Computed values

Compound  Symmetry  System  Functional  Remark  Result
Sc2ZrCoCu2Al3(010) slab  Amm2  5.7 Å thick layer  PBEsol  -  calculated Eg 0.00 eV
K6O2Se(11-20) slab  P-31m  13.8 Å thick layer  vdW-DF2  doubtful: it includes the strain energy of another functional's geometry  surface energy γ 0.31 J m-2